rhombohedral LaNiZn2 [R3m]
functional: r2SCAN
E_form: -0.33 eV per atom

Mn3GeC [Pm-3m]
functional: r2SCAN
bulk modulus B0: 99 GPa

hexagonal Ta3SbS8 [P63mc]
functional: r2SCAN
tantalum 5d density of states at the Fermi energy per eV per tantalum atom: 0.79
antimony 5s density of states at the Fermi energy per eV per antimony atom: 0.021
antimony 5p density of states at the Fermi energy per eV per antimony atom: 0.13
sulfur 3p density of states at the Fermi energy per eV per sulfur atom: 0.12

hexagonal Zr3Co2CuAl3 [P-62m]
functional: r2SCAN
E_form: -0.52 eV per atom